formula & space group & method & net magnetic moment μ [μ_B/atom] \\
\hline
CeCu2P2 & I4/mmm, No. 139 & GGA-PBE & 0.00 \\